formula; case; functional; remark; C_Q(⁷¹Ga) [MHz]
low-density a-InGaZnO4 model with ρ = 4.75 g·cm⁻³; "Ga atom (bonded to 4 O; 3.00 Å from the defect) at interstitial H (charge -1; as a hydroxyl; nearest metals Zn at 2.4 Å, In at 2.7 Å, Ga at 3.0 Å, Zn at 3.4 Å and Zn at 4.0 Å)"; HSE06 on r2SCAN geometries; "such values missed their lab check; a learned potential made the glass; metals trap two of the electrons, and in HSE06 such forms are almost never as stable as charge +1; includes a lasting rearrangement of the glass"; -24.1